Q: What does hybrid DFT (HSE06) give for Ga substituting for As near the interface of HfO2 on GaAs(110) (7.3 Å into the GaAs from interface 1, the upper (110) face of GaAs against HfO2, site bonded to 4 Ga) (remark: one site in one model)?
A: The net spin moment, q = 0 is 0.00 μ_B, the shortest interatomic distance from the Ga atom to a bonded neighbor, Ga, charge state 0 is 2.389 angstrom and the IAO charge of the Ga atom, charge state 0 is -0.17 e.